With DFT (r2SCAN), we obtain for SrSiF₆ in R3̄ an enthalpy of formation of -3.78 eV/atom.

With r²SCAN+rVV10, we obtain for ZnTl₃Cl₅ in I4/mcm an enthalpy of formation of -1.32 eV/atom.

With r²SCAN+rVV10, we obtain for AgLa₂KS₄ in Cmcm an enthalpy of formation of -1.91 eV/atom.

With DFT (r2SCAN), we obtain for AlPtTm in Pnma an enthalpy of formation of -1.29 eV/atom.

With DFT (r2SCAN), we obtain for MgTiRhIr in F-43m an enthalpy of formation of -0.85 eV/atom.

With DFT (r2SCAN), we obtain for AlInZn in Pm an enthalpy of formation of 0.07 eV/atom.

With DFT (r2SCAN), we obtain for Ni3GeS4 in C2 an enthalpy of formation of -0.41 eV/atom.

With DFT (r2SCAN), we obtain for Ca2Cd2As3 in C2/m an enthalpy of formation of -0.88 eV/atom.

Calculations on Mg16HfAl12 in R3m with DFT (r2SCAN) yield an enthalpy of formation of -0.04 eV/atom.

Calculations on C₈H₁₁Cl₂N₃O₄ in P1̄ with r²SCAN+rVV10 yield an enthalpy of formation of -0.41 eV/atom.

Calculations on AlPd₁₄V in P4/mmm with DFT (r2SCAN) yield an enthalpy of formation of -0.24 eV/atom.

Calculations on Ag₆SbBr₁₂ in R3̄ with r²SCAN+rVV10 yield an enthalpy of formation of -0.40 eV/atom.

Calculations on Sn₂Ti₃HfC₂ in P3m1 with DFT (r2SCAN) yield an enthalpy of formation of -0.79 eV/atom.

Calculations on AgSc₂ in I4/mmm with DFT (r2SCAN) yield an enthalpy of formation of -0.16 eV/atom.

Calculations on Y3Zn9Sn2 in Immm with DFT (r2SCAN) yield an enthalpy of formation of -0.39 eV/atom.

With DFT (r2SCAN), we obtain for PuY₂CeSe₄ in P2/m an enthalpy of formation of -2.05 eV/atom.

With DFT (r2SCAN), we obtain for AlCu₂LaSi in P4/nmm an enthalpy of formation of -0.55 eV/atom.

Calculations on ZnRhRuTi in F4̄3m with DFT (r2SCAN) yield an enthalpy of formation of -0.62 eV/atom.

Calculations on Ca2Zn3Sn6 in Cmcm with DFT (r2SCAN) yield an enthalpy of formation of -0.29 eV/atom.

With DFT (r2SCAN), we obtain for InIrLa in P6̄2m an enthalpy of formation of -0.77 eV/atom.

With r²SCAN+rVV10, we obtain for Bi₃Se₂S₂ in C2/m an enthalpy of formation of -0.29 eV/atom.

Calculations on PaBa₂Cs₃Te₆ in C2/m with r²SCAN+rVV10 yield an enthalpy of formation of -1.56 eV/atom.

Calculations on PaS₃ in P2₁/m with r²SCAN+rVV10 yield an enthalpy of formation of -1.55 eV/atom.

Calculations on IrBa₃N₃ in P6₃/m with DFT (r2SCAN) yield an enthalpy of formation of -0.62 eV/atom.